First-principles data

Compound & System & Method & Remark & ¹⁷O C_Q [MHz] \\
\hline
melt-quenched amorphous InGaZnO4 (quench rate 3 K/ps) & O atom (bonded to 3 In and 1 Zn; 3.86 Å from the defect) at interstitial H (charge -1; as H on metal; nearest metals Ga at 1.6 Å, Zn at 1.8 Å, Zn at 2.5 Å, Ga at 2.6 Å and Zn at 2.7 Å) & LAK on r2SCAN geometries & such values missed their lab check; a learned potential made the glass; usually not the lowest form at this charge & 2.01 \\